NiCoCaSi₂ (space group Imma, orthorhombic); SCAN (remark: doubtful: it includes the strain energy of another functional's geometry); formation energy: -0.60 eV per atom
Ni₄FeCu (space group Pmmm, orthorhombic); r2SCAN (remark: doubtful: it includes the strain energy of another functional's geometry); formation energy: 0.00 eV per atom
NbPd5Si (space group P4/mmm); r²SCAN+D3(BJ)-ATM; formation energy: -0.51 eV per atom
Al₂Cu₄Ni (space group I4mm, tetragonal); MACE-MPA-0 (machine-learned potential); formation energy: -0.05 eV per atom
Au3Ge (space group Pmmn); BEEF-vdW (remark: doubtful: it includes the strain energy of another functional's geometry); formation energy: 0.08 eV per atom
NbSn₂HfS₈ (space group C2/m, monoclinic); HSE06 (remark: doubtful: it includes the strain energy of another functional's geometry); formation energy: -0.83 eV per atom
Zr₃MgC (space group Pm-3m, cubic); LDA (remark: doubtful: it includes the strain energy of another functional's geometry); formation energy: -0.36 eV per atom
CuNi (space group Pmma); PBEsol; formation energy: 0.06 eV per atom
VMoS₃Se (space group Pm, monoclinic); r2SCAN (remark: doubtful: it includes the strain energy of another functional's geometry); formation energy: -0.83 eV per atom
WV₃Ta₄ (space group P4/mmm, tetragonal); RPA@r²SCAN; formation energy: 0.01 eV per atom
MgSe₂ (space group C2/c, monoclinic); PET-OMAD-S (machine-learned potential); formation energy: -0.74 eV per atom
PtBaGe₂ (space group R-3m, rhombohedral); RPA@r²SCAN; formation energy: -0.70 eV per atom
C₂H₈Cl₂N₄Se₂Zn (space group P-1, triclinic); TM (remark: doubtful: it includes the strain energy of another functional's geometry); formation energy: -0.35 eV per atom
InMnTi₂ (space group P4/mmm, tetragonal); LDA; formation energy: -0.31 eV per atom
Al₂TiLaO₆ (space group P-3m1, trigonal); LDA (remark: doubtful: it includes the strain energy of another functional's geometry); formation energy: -3.17 eV per atom
Sn₄V (space group I-42m, tetragonal); rMS-RPBEl (remark: doubtful: it includes the strain energy of another functional's geometry); formation energy: -0.02 eV per atom